Calculated properties

With r2SCAN+D4, we obtain for triclinic P4N3Cl11 (space group P1, No. 1) an E_latt of 130.4 kJ mol⁻¹.